DFT results

According to DFT (r2SCAN), orthorhombic IrSn4Y2 (No. 38) (remark: metallic, and in good metals electrons carry most of the heat) has a bulk over shear modulus of 2.94, a longitudinal sound speed of 3.71 km/s, a transverse sound speed of 1.80 km/s, a mean sound speed of 2.02 km/s, a Debye temperature of 206 K and a minimum lattice thermal conductivity of 0.48 W/(m K). According to DFT (r2SCAN), Pd2AuSb (Fm-3m) has an absorption of a small sphere in water (400 to 700 nm) of 18 μm²/μm³ and an absorption of a small sphere in water (700 to 1350 nm) of 7.3 μm²/μm³. At the r2SCAN+rVV10 level, rhombohedral CrMn2Te6V (No. 146) shows a states at the Fermi level of 0.31 per eV per atom. According to DFT (r2SCAN), UTeO6 (P21/c) has an elastic constant (C11) of 99.6 GPa, an elastic constant (C12) of 40.2 GPa, an elastic constant (C13) of -50.0 GPa, an elastic constant (C22) of 127 GPa, an elastic constant (C23) of -6.1 GPa and an elastic constant (C33) of 222 GPa. According to DFT (r2SCAN), AcSc(PO4)2 (P-3m1) has a hole mass (in the ab plane) of 1.4 m_e. According to r2SCAN+rVV10, monoclinic C11H9NO4 (No. 4) has a hole mass (at 4° from c) of 4.3 m_e, a hole mass (at 4° from the normal to the bc plane) of 8.9 m_e and a hole mass (along b) of 18 m_e. At the DFT (r2SCAN) level, CsCl-type CoSi (No. 221) shows a net moment of 0.5 μB/atom. According to DFT (r2SCAN), tetragonal Au6PtZn (No. 139) has a permittivity at 633 nm (ε1) of -6.5 and a permittivity at 633 nm (ε2) of 13. According to r2SCAN+rVV10, C2H6ClCuSe (P21/c) has a shear modulus of 7.3 GPa, a Young's modulus of 19.0 GPa, a Poisson ratio of 0.29, a density of 2.71 g/cm³, a hydrostatic bulk modulus of 14.8 GPa and a universal anisotropy index of 1.3. According to r2SCAN+rVV10, KLiUSe3 (P21/m) has a field gradient Vzz (K) of -0.59 ×10²¹ V/m², a field gradient's asymmetry (K) of 0.40, a quadrupole coupling size (K) of 0.855 MHz, a highest NQR line (K) of 0.439 MHz and a field gradient Vzz (Li) of 0.04 ×10²¹ V/m². According to r2SCAN+rVV10, Cs2ZrSe3 (Cmcm) has a mean electron mass of 0.73 m_e. According to hybrid DFT (HSE06), Cs4ZrO4 (P21/c) has a calculated least direct gap of 4.36 eV and a calculated band gap with spin-orbit coupling of 4.33 eV.